Calculated properties

## beta-gallium sesquioxide, defect pair of Ga-site Fe and Ga-site In, charge +1, spin 2, on the Ga site with 6 O at a mean 2.00 Å and the Ga site with 6 O at a mean 2.00 Å, about C1 symmetry
HSE06 results
remark: the ground state is unsure
total spin population on the Fe atoms: 3.65 electrons
total spin population on the Ga atoms: 0.04 electrons
total spin population on the In atoms: 0.00 electrons
total spin population on the O atoms: 0.31 electrons

## a single Cl adatom on Ta(100)
GGA-PBEsol results
remark: not checked against measurements
energy of adsorption from the free atom (negative for stable adsorption): -4.831 eV

## non-crystalline In-Zn oxide of metal composition In:Zn = 2:1, In atom (bonded to 6 O at 2.09 to 2.35 Å), pristine, quenched model 5
r2SCAN with semicore states results
remark: such values missed their lab check, which had only other elements; a learned potential made the glass
¹¹⁵In NQCC (C_Q): 167 MHz

## initially bare amorphous InGaZnO4, then modified (O replaced by 2 F: 7.7 per nm²), recoil ejection of ZnF from the surface, kick along the outward normal to the group ZnF as a whole with ligands that it shared with its neighbours, which has 1 Zn-O, 3 Zn-F and 1 F-Ga bonds to the surface and whose Zn lies 1.01 Å below the highest atom, 1.16 nm² cell at 0 K
HSE06 on r2SCAN geometries results
remark: not checked against measurements; a learned potential made the glass
frozen-geometry removal energy E_rem of neutral ZnF: 8.65 eV

## V_O + 2 H near the m-HfO2(001)/a-SiO2 interface, 0.7 Å from interface 1, on the monoclinic HfO2 side
HSE06 results
remark: one site in one model; the passivant doesn't stay bonded at the defect; a nearby site is lower; a lower state of another sort isn't counted; its depth differs with its charge; not checked against measurements
binding energy (positive if bound) relative to 2 free H atoms (Fermi level at the VBM of monoclinic HfO2): 9.61 eV

## decomposition of surface-bound Ir(cyclo-C(CH2CH2)CHCHCHCH) to adsorbed Ir and adsorbed cyclo-C(CH2CH2)CHCHCHCH on iridium (100)
harmonic transition-state theory on RPBE//rev-vdW-DF2 results
remark: the surface itself rearranges; the barrier may be far too high, as the path may not begin at the reactant's lowest pose; only an estimate, as no saddle converged
log10 of the reverse rate constant in s⁻¹ at 300 °C, per site at unit coverages: 6.3

## decomposition of adsorbed Hf(NH3)Cl to adsorbed HfCl and adsorbed NH3 on Hf/N-terminated HfN(100)
harmonic transition-state theory on optB88-vdW//rev-vdW-DF2 results
remark: the same calculation in rev-vdW-DF2 missed its lab check on barriers; the saddle is mainly another motion than the bond's breaking
log₁₀ of the forward rate constant k_f (s⁻¹) at 200 °C: 6.6
log₁₀ of the forward rate constant k_f (s⁻¹) at 300 °C: 7.6
log₁₀ of the forward rate constant k_f (s⁻¹) at 400 °C: 8.3
log10 of the reverse rate constant in s⁻¹ at 300 °C, per site at unit coverages: 8.5

## gaseous HfCpMe3, name: (cyclopentadienyl)trimethylhafnium
binary-encounter-Bethe (BEB) theory on G0W0 levels//ωB97X-D3(BJ) results
remark: not checked against measurements
10 eV total electron ionisation (EI) cross-section: 0.440 Å²
12 eV total electron ionisation (EI) cross-section: 2.03 Å²
15 eV total electron ionisation (EI) cross-section: 5.25 Å²
20 eV total electron ionisation (EI) cross-section: 11.4 Å²
30 eV total electron ionisation (EI) cross-section: 19.9 Å²
50 eV total electron ionisation (EI) cross-section: 26.2 Å²

## hydrogen loss from adsorbed H2O (H2O* → OH* + H*) on the Rh(211) slab carrying 1.7 preadsorbed C5H4Me groups per nm², periodic surface cell of 1.78 square nanometres
RPBE//rev-vdW-DF2 results
remark: the layer has a lower arrangement that the search missed; counts from the reactant's rearranged layer; any barrier to entering the layer is left out
energy of the activated complex relative to the reactant in the gas phase: 0.75 eV

## gaseous LaEt2(OH), name: diethyl(hydroxo)lanthanum
ωB97M-V without VV10//ωB97X-D3(BJ) results
dipole moment: 2.34 D

## ZnSe:Ga (F-43m, [Ga] = 1.4×10²¹ cm⁻³, 6.25% of the Zn sublattice), periodic neutral impurities, r2SCAN lattice of the undoped host, spin-orbit coupling neglected
HSE06 on r2SCAN geometries results
remark: not checked against measurements; its carriers are neither clearly free nor bound; the conduction band edge is ill-defined
doping-induced shift of the lowest sublevel of the split conduction band edge (majority spin): -0.586 eV
spectral weight of the lowest sublevel of the split conduction band edge (majority spin): 70 %
2nd-lowest majority-spin CBM sublevel shift (doped minus undoped): 0.747 eV
SW of the second-lowest conduction-band-edge sublevel, majority spin: 29 %

## surface-hydroxylated m-HfO2(-111) (2.3 OH_t and 2.3 OH_br per nm²), surface O atom (bonded to Hf, and to Zn of the adsorbate; 0.1 Å above the adsorbate-free surface's top heavy atom) beside the adsorbed product of the step O-H* + O-ZnEt* → (O)2Zn* + C2H6 (earlier: ZnEt2 binds at O-H and loses Et as C2H6), coverage 0.76 × 10¹⁴ cm⁻²
HSE06 ΔSCF on r2SCAN+rVV10 geometries results
remark: its lab check passed, but had no case like this; the product may have lower forms
BE(O 1s) relative to E_vac of the surface prior to adsorption (single-line experimental calibration): 534.51 eV
ΔBE(O 1s) vs. the substrate peak: -0.69 eV

## dissociation of adsorbed AlH(CH3)2Cl into AlH(CH3)2* and Cl* on Al-terminated Ni2Al3(10-11)
optB88-vdW//rev-vdW-DF2 results
remark: the same calculation in rev-vdW-DF2 missed its lab check; an earlier saddle may be higher
energy barrier for the surface reaction from the adsorbed initial state: 0.16 eV

## GeO2 in non-crystalline form, one N2 molecule, at one cell's bottleneck, in a ring of 8 Ge and 8 O atoms, centred 2.1 Å from the nearest atom of the undisturbed glass, closest contact N to O 2.56 Å
r2SCAN on r2SCAN+rVV10 geometries results
remark: not checked against measurements; a learned potential made the glass; the top is approximate, as no saddle converged
permeation activation energy E_P (maximum along the most favorable pathway through the glass, measured from the free gas): 0.92 eV
migration energy E_m (deepest site to the peak of the lowest-barrier path across the glass): 1.01 eV

## reactant complex of the gas-phase protolysis Ir(EtCp)(CO)2 + HCl → IrCl(CO)2 + EtCpH, singlet; EtCpH: 1-ethylcyclopentadiene
PBE0-D3(BJ)//ωB97X-D3(BJ) results
remark: not checked against measurements
ΔH_298 with respect to the isolated reactants: -32.3 kJ/mol

## GeSe in non-crystalline form, reaction Ge-Ge + H2 → Ge-H + H-Ge of one molecule with one Ge-Ge bond, selected typical bond: 2.55 Å, target Ge coordination: 2 Se and 2 Ge, leaving Ge coordination: 3 Se and 1 Ge, angles to the bond at the leaving atom: 105°, 115°, 132°
r2SCAN on r2SCAN+rVV10 geometries results
remark: the same calculation in r2SCAN+rVV10 missed its lab check on reaction energies; a learned potential made the glass; includes a lasting rearrangement of the glass
energy of the product minus that of the free molecule plus the empty glass: 0.57 eV

## CaF2 (111) surface, ligand transfer F* + HCl → Cl* + HF, which hands Cl to a top Ca atom (originally bonded to 7 F), in-plane supercell area: 1.52 nm2
ωB97M-V//r2SCAN+rVV10 results
remark: r2SCAN+rVV10 missed its lab check on barriers; a higher saddle may lie on the way
intrinsic barrier from the adsorbed state: 0.08 eV
apparent activation barrier relative to the separated reactants: -0.18 eV
reverse activation energy from the adsorbed products: 0.38 eV

## gas-phase reaction BBr3 + (CH3)3CNH2 → BBr2NHC(CH3)3 + HBr
PW6B95-D3(BJ)//ωB97X-D3(BJ) results
remark: the same calculation in ωB97M-V missed its lab check on activation energies
activation enthalpy at 298 K relative to the separated reactants on the singlet surface: -13.7 kJ/mol

## aqueous [Ni(NH3)(H2O)5]³⁺/²⁺ couple
ωB97M-V/C-PCM//B3LYP-D4 with no outer waters and a literature proton hydration energy results
remark: the same calculation in ωB97M-V/SMD missed its lab check
standard half-cell reduction potential versus SHE: 4.06 V

## reaction Ru(EtCp)2* → Ru(cyclo[C(CH2CH3)CCHCHCH])(EtCp)* + H* on Ru(10-15) precovered with 11.8 H per nm², periodic surface cell of 1.69 square nanometres
rev-vdW-DF2 results
remark: this method missed its lab check on clean surfaces' barriers; an adsorbate's ring lies on the surface, and has nearly left its metal; an adsorbed state may be short-lived
energy barrier for the surface reaction from the adsorbed initial state: 0.98 eV

## non-crystalline In-Zn oxide of metal composition In:Zn = 1:5, Zn atom (bonded to 4 O at 1.94 to 2.04 Å) (the lower in coupling of 2 such), pristine, quenched model 3
r2SCAN with semicore states results
remark: such values missed their lab check; a learned potential made the glass
⁶⁷Zn C_Q: 10.4 MHz

## wurtzite ZnO in P63mc, Li on Zn's site next to a vacancy of Zn, charge -1, spin 1, about C1 symmetry, nucleus: Zn with 4 O at 1.94 to 2.00 Å, 5.33 Å from the atom with the most spin
r2SCAN on HSE06 geometries results
eQV_zz/h (⁶⁷Zn): 13.2 MHz
spin density integrated over the atom's Voronoi cell: 0.009 electrons

## the reaction AlCl3* → AlCl2* + Cl* on Al-terminated RuAl(100) precovered with 2.5 Me-amd per nm², 1.61 nm² cell, Me-amd: N,N'-dimethylacetamidinate
RPBE//rev-vdW-DF2 results
remark: the barrier may be too high, as the path starts above the reactants' lowest state; the saddle has no imaginary mode on a rigid slab; the clean surface's cell may differ in width; the clean surface's value is doubtful
E_TS(covered) − E_TS(clean), both relative to the gas phase: 1.28 eV

## M-phase (P21/c) ZrO2 (001) film with 6 layers of metal ions and vacuum on both sides, bare 2×1 supercell of 54 Å² with 1 La substituting for Zr and 1 interstitial H, dopants in the surface cation layer
PBEsol on r2SCAN+rVV10 geometries results
remark: not checked against measurements
ΔE_sol (host + hexagonal La2O3 + H2O → doped host + monoclinic ZrO2): -1.805 eV per La
Δ(E_vac,near − E_vac,far) on doping (faces near to and far from the dopants): -0.98 eV

## amorphous In-Ga-Zn oxide (In:Ga:Zn = 2:1:3), Zn atom (bonded to 4 O; to 5 O without the defect; 2.53 Å from the defect) at an O vacancy holding one H (charge -1; as H on metal; the missing O was bonded to 2 In, 1 Ga and 1 Zn; nearest metals In at 2.0 Å, In at 2.2 Å, Zn at 2.5 Å, Ga at 3.0 Å and Zn at 3.1 Å)
HSE06 on r2SCAN geometries results
remark: such values missed their lab check; a learned potential made the glass; metals trap two of the electrons, and in HSE06 such forms are almost never as stable as charge +1
⁶⁷Zn C_Q: -35.8 MHz

## sapphire (aluminum(III) oxide), Al-site Be, M_tot = 2 μ_B at q = +1, M_tot = 1 μ_B at q = 0
DD-r2SCAN results
remark: such values missed their lab check
luminescence band width at 0 K for capture of an electron by the defect with charge +1: 0.79 eV

## Ta interstitial in a-SiO2, charge state 0, averaged over the lowest-energy site in each cell
PBEsol on r2SCAN geometries results
remark: not checked against measurements; a learned potential made the glass
dissolution energy relative to bulk Ta: 3.67 eV
dissolution energy with respect to a free Ta atom: -5.26 eV

## H-saturated Si(100)-2×1 (two H per dimer, one on each Si), reaction Si-H* + AlH3(NMe3) → Si-AlH2(NMe3)* + H2 (ligand exchange on a hydrogen-ended surface), computational cell spanning 1.18 nm^2
rev-vdW-DF2//r2SCAN+rVV10 results
remark: not checked against measurements; includes a rearrangement after desorption
desorption energy of the gaseous byproduct: -0.10 eV

## non-crystalline Ga-Zn oxide of metal composition Ga:Zn = 1:5, Zn atom (with a share of the trapped electrons; neighbours O at 1.99, 2.00 and 2.12 Å; nearest metal Ga at 2.43 Å; 2.71 Å from the defect) at interstitial H (charge -1; as a hydroxyl; nearest metals Zn at 2.4 Å, Zn at 2.6 Å, Zn at 2.7 Å, Zn at 2.7 Å and Zn at 2.7 Å)
r²SCAN results
remark: such values missed their lab check; a learned potential made the glass; metals trap two of the electrons, and in HSE06 such forms are almost never as stable as charge +1; includes a lasting rearrangement of the glass
⁶⁷Zn C_Q: -21.2 MHz
quadrupolar asymmetry parameter η_Q: 0.83

## yttrium sesquioxide in Ia-3, bixbyite structure, uniaxial tension along [100], other stresses relaxed
r²SCAN results
remark: this method missed its lab check; in r2SCAN an instability sets in before the peak
ideal tensile strength (ITS, first local maximum in true stress): 38.4 GPa
normalised ideal strength σ_id/E: 0.260

## (101) surface of α-cristobalite SiO2 with a single-silanol density of 4.9 nm⁻², C atom (bonded to 3 H and C; one of 6 alike) of intact adsorbed Ga(iPr)3, coverage 0.61 × 10¹⁴ cm⁻²
HSE06 ΔSCF on r2SCAN+rVV10 geometries results
remark: not checked against measurements
core-level C 1s binding-energy shift (relative to C bonded to 3 H and C in gaseous Ga(iPr)3, a mean over 6 such atoms): -0.85 eV

## hydroxylated monoclinic ZrO2(-111), with 4.5 bridging OH per nm², reaction O-H* + Sn(NMe2)4 → O-Sn(NMe2)3* + HNMe2 (first ligand exchange), 1.33 nm² cell
RPBE//r2SCAN+rVV10 results
remark: not checked against measurements; includes a rearrangement of the surface
energy change on reactant adsorption (adsorbed minus separated): 0.86 eV